Simulation summary

[DFT (r2SCAN)] amorphous InGaZnO4 of low density (5.53 g/cm³), Ga atom (bonded to 5 O; to 4 O without the defect; 2.51 Å from the defect) at interstitial H (charge -1; as a hydroxyl; nearest metals Zn at 2.4 Å, Zn at 2.4 Å, Ga at 2.5 Å, In at 2.9 Å and Ga at 2.9 Å) (remark: not checked against measurements; a learned potential made the glass; metals trap two of the electrons, and in HSE06 such forms are almost never as stable as charge +1; includes a lasting rearrangement of the glass; without the cell's charged background, about 0.2 eV higher per unit of positive charge; with the core hole its sign may differ): initial-state Ga 1s binding energy relative to the average for gallium in the defect-free film = 0.09 eV, defect-induced initial-state shift in the Ga 1s binding energy of the same atom = -0.19 eV